harmonic transition-state theory on optB88-vdW//rev-vdW-DF2 predicts that Si3H8* dissociation to SiH3SiH2* and SiH3* on the Si-terminated NbSi2(10-12) surface at a precoverage of 5.2 I nm⁻² (lateral cell area: 1.53 nm²) (remark: the same calculation in rev-vdW-DF2 missed its lab check on clean surfaces' barriers; DFT didn't follow the whole path) has a log10 of the reactive sticking coefficient at 300 °C, neglecting site blocking by the layer of -8.5. HSE06 ΔSCF on r²SCAN+rVV10 geometries gives a C atom (in C9H17N2Zr; bonded to 3 H, N and Zr) of the adsorbed product of the step O-H* + ZrCp(NMe2)3 → O-Zr(C5H5)(NMe2)2* + HNMe2 on hydroxylated monoclinic HfO2 (001) facet with 7.6 μ-OH groups per nm² (at a coverage of 0.95/nm²) (remark: its lab check passed, but had no case like this; the product may have lower forms) a C 1s binding energy (referenced to the vacuum level of the adsorbate-free surface, calibrated to one measured line) of 291.10 eV.